{"compound": "MgYPd", "system": "thin (001)-oriented layer, about 13 Å thick (on the ordered crystal's own axes), with Yb for the outermost Y", "method": "r²SCAN", "near-Fermi-level density of states (DOS, window half-width ≈ 0.2 eV) [states/eV per atom]": 0.485}
{"compound": "strontium orthogermanate(010)", "space_group": "#70", "system": "5.2 Å film", "method": "HSE06", "electron affinity [eV]": 2.2}
{"compound": "AlInGaTe3", "space_group": "#12", "method": "AM05", "near-Fermi-level density of states (DOS, window half-width ≈ 0.4 eV) [states/eV per atom]": 0.383}
{"compound": "half-Heusler TiNiGe(110)", "space_group": "#216", "system": "11.9 Å film", "method": "r²SCAN", "electron affinity [eV]": 4.0}